LiBa2AgBr6 (R3) / r2SCAN (remark: doubtful) / m_h* (harmonic average over directions): 1.600 m_0
Mg2HgZnTe4 (P-4m2) / BEEF-vdW / m_h* (harmonic average over directions): 0.244 m_0 / G_H: 13.90 GPa / isotropic Young's modulus in the Voigt–Reuss–Hill (VRH) scheme: 36.69 GPa / elastic constant C11: 56.70 GPa / elastic constant C12: 17.04 GPa
CsTaOBrF3 (P1) / rVV10 (remark: doubtful) / m_h* (harmonic average over directions): 6.415 m_0
Sr2LaTaSe6 (R-3) / r²SCAN+D3(BJ)-ATM / m_h* (harmonic average over directions): 0.373 m_0
ScAuS2 (R3m) / PBEsol+U / m_h* (harmonic average over directions): 0.378 m_0
HgSiF6 (mercuric fluorosilicate) (R-3) / vdW-DF2 (remark: doubtful) / m_h* (harmonic average over directions): 2.686 m_0
BeZn4Te5 (R3m) / PBEsol / m_h* (harmonic average over directions): 0.221 m_0 / G_H: 26.10 GPa / isotropic Young's modulus in the Voigt–Reuss–Hill (VRH) scheme: 67.10 GPa / elastic constant C11: 90.87 GPa / elastic constant C12: 34.33 GPa
AuNCO (Cmcm) / HSE06+D3(BJ) (remark: doubtful) / m_h* (harmonic average over directions): 0.666 m_0
InGa4P2As3 (R3m) / PBEsol+D3(BJ) / m_h* (harmonic average over directions): 0.089 m_0
Li2TlAlSe4 (I-4) / PBEsol / m_h* (harmonic average over directions): 0.481 m_0 / G_H: 13.97 GPa / isotropic Young's modulus in the Voigt–Reuss–Hill (VRH) scheme: 36.90 GPa / elastic constant C11: 44.88 GPa / elastic constant C12: 25.49 GPa
Hf4Ir4BiSb3 (P-43m) / r²SCAN-L / m_h* (harmonic average over directions): 0.226 m_0 / enthalpy of mixing ΔH_mix from the F-43m end members HfIrSb and HfIrBi: 3.032 meV per atom
CdSbO2F (P2_1/m) / LDA / m_h* (harmonic average over directions): 0.842 m_0
Pb2Ge2SeSTe2 (Pm) / PBEsol (remark: doubtful) / m_h* (harmonic average over directions): 0.134 m_0
K4Pt2Se3S (C2) / PBEsol (remark: doubtful) / m_h* (harmonic average over directions): 1.530 m_0
Rb2Li2SiO4 (C2/m) / r2SCAN / m_h* (harmonic average over directions): 2.043 m_0
Tl3BiSe3 (R3m) / TASK / m_h* (harmonic average over directions): 0.431 m_0